Li₂AlBSe₄ (I-4) was studied in rVV10+U, where its directionally averaged hole effective mass (harmonic mean) equals 0.448 m_e.

Y₂MgAl (P4/mmm) (keeping the Y₂ZnAl lattice) was studied in r2SCAN, where its mean distance to the closest neighbouring atom equals 3.083 Å and its average of the 8 shortest interatomic distances from the Mg site equals 3.151 Å.

ZrW₃Ge₂ (I4mm) was studied in PBEsol, where its cell volume per atom equals 17 A^3/atom.

GeH (P-3m1) (on the lattice of SiH) was studied in HSE06, where its calculated E_gap equals 2.4 eV.

Within HSE06, CaO₂ (C2/c) is found to have a calculated E_gap of 5.5 eV.

Within rVV10, WMo₂S₅Se (P3m1) is found to have an E_form of -0.9 eV/atom.

Within SevenNet-l3i5 (machine-learned potential), NbPt₄ (I4/m) is found to have an arithmetic mean of the Voigt and Reuss shear moduli of 60.52 GPa, a Young's modulus E in the Hill approximation of 167.9 GPa, an elastic constant C11 of 314.5 GPa, an elastic constant C12 of 208.8 GPa, an elastic constant C13 of 220.6 GPa and an elastic constant C33 of 304.9 GPa.

Ir₂CuPtAl₄ (C222) was studied in HSE06, where its density of electronic states g(E) within roughly 0.4 eV on either side of the Fermi level equals 0.250 states/eV per atom, its arithmetic mean of the Voigt and Reuss shear moduli equals 99.48 GPa, its Young's modulus E in the Hill approximation equals 256.6 GPa, its highest Gamma-point phonon wavenumber of the calculated cell equals 480.9 cm^-1, its ΔE_mix vs. Cmme IrCuAl₂ and Cmme IrPtAl₂ equals -33.72 meV atom⁻¹ and its Poisson's ratio (Voigt–Reuss–Hill average) equals 0.290.

orthorhombic MoO₃ was studied in rVV10, where its lowest zone-center optical phonon frequency (negative if imaginary) equals 48.98 cm^-1.

CsHg₄P₂As (P4/mmm) was studied in SG4, where its E_form equals 0.1 eV/atom.

LiMgCuSn (F-43m) (keeping the LiMgPtSn lattice) was studied in revTPSS, where its density of electronic states g(E) within roughly 0.2 eV on either side of the Fermi level equals 0.180 states/eV per atom and its average band velocity magnitude at EF equals 8.213 10⁵ m/s.

Sc₆WO₁₂ (R-3) was studied in HSE06, where its calculated minimum direct energy gap equals 4.925 eV.

In₄GaP₃Sb₂ (R3m) (ε_biax = +1.6% in the (11-20) plane, all other strains zero) was studied in PET-OMAD-S (machine-learned potential), where its strain energy equals 5.381 meV atom⁻¹ and its ⟨σ∥⟩ (tension positive) equals 1.877 GPa.

Within PBEsol, MgGa₂Se₄ (P-42m) is found to have an elastic constant C33 of 50.51 GPa, an elastic constant C44 of 21.99 GPa, a Poisson's ratio (Voigt–Reuss–Hill average) of 0.292, a speed of sound (longitudinal, polycrystalline) of 3.813 km s⁻¹, a polycrystalline transverse sound velocity of 2.067 km s⁻¹ and an elastic-constant Debye temperature TD of 235.4 K.

Cu₂ZnSnSe₄ (P-42m) was studied in LAK, where its density of electronic states g(E) within roughly 0.4 eV on either side of the Fermi level equals 0.168 states/eV per atom.

Within LDA+SOC, CaLaIr (P3m1) (remark: doubtful: it includes the strain energy of another functional's geometry) is found to have an E_form of -0.3 eV/atom.